Computed values

monoclinic hafnium oxide, pair made of an O monovacancy and a Nb-for-Hf substitution, charge -3, spin 1, on the O site with 3 Hf at a mean 2.08 Å, about C1 symmetry, nucleus: Hf with 6 O at 2.06 to 2.36 Å, 2.87 Å from the atom with the most spin; DD-PBE0 on HSE06 geometries (remark: the ground state is unsure); ∫(ρ↑ − ρ↓) dV over the atom's Voronoi cell: 0.121 electrons